LaAlN₂ [P4/nmm], (110) slab; r2SCAN+rVV10 (remark: may be polar); surface energy σ 2.6 J m⁻²
Sr₂₁Gd₂O₂₄ [P2/m], (001) slab; DFT-r2SCAN; surface energy σ 0.6 J m⁻²